Crystal; Space group; Functional; Result
Mo2Dy2O7; I41/a, No. 88; r2SCAN+U; "non-4f contribution to the total magnetic moment 4 μB per formula unit; magnetization μ₀M without 4f moments 0.34 T"
ReFeNa2O6; R-3, No. 148; r2SCAN+U; "effective mass of holes in the a–b plane 4.3 m₀; hole effective mass along the c axis 2.2 m₀"
TaAgCs2Se4; Fddd, No. 70; r2SCAN+rVV10; "mean Bader atomic volume of cesium 39.2 Å³; mean Bader atomic volume of silver 23.0 Å³; mean Bader atomic volume of tantalum 15.6 Å³; mean Bader atomic volume of selenium 39.7 Å³"
Fe2CoPt5; Pbam; r2SCAN; net magnetic moment μ 1.3 μ_B/atom